Computed values

1. monoclinic ordered Hf₀.₆Zr₀.₄Se₂ in No. 12, freestanding sheet, 1 layer: HSE06+D3 calculated band gap 1.23 eV